{"formula": "F-43m GaN(110) on P63mc BeO(11-20)", "xc": "r2SCAN+rVV10", "work of separation per unit area [J m-2]": 0.75, "minimum atom–atom distance between film and substrate [angstrom]": 1.61, "interface dipole barrier [eV]": 0.02}
{"formula": "F-43m InP(100) on I4mm Pb2ZrTiO6(110) [perovskite (100)]", "xc": "r2SCAN+rVV10", "work of separation per unit area [J m-2]": 1.14, "minimum atom–atom distance between film and substrate [angstrom]": 2.13, "interface dipole barrier [eV]": 0.50}
{"formula": "cubic TaN(100) deposited on bcc Nb(100)", "xc": "r2SCAN+rVV10", "work of separation per unit area [J m-2]": 3.00, "minimum atom–atom distance between film and substrate [angstrom]": 2.23, "contact potential difference Φ(TaN) − Φ(Nb) [eV]": -0.52}
{"formula": "F-43m CuI(110) on P-4m2 AlInAs2(100) [zincblende (110)], fit 3", "xc": "r2SCAN+rVV10", "work of separation per unit interface area [J m-2]": 0.60, "d_min across the interface [angstrom]": 2.27, "interface dipole potential step [eV]": 0.27}